Computed values

[revPBE] CGeSi₂ (P4̄m2, no. 115) (remark: doubtful: the cell and its end members may not have kept one structure): formation energy referenced to the F4̄3m phases of SiGe and SiC = 440.0 meV per atom
[WC] CGe₃Si₄ (P4̄3m, no. 215) (remark: doubtful: it includes the strain energy of another functional's geometry): formation energy referenced to the F4̄3m phases of SiGe and SiC = 258.9 meV per atom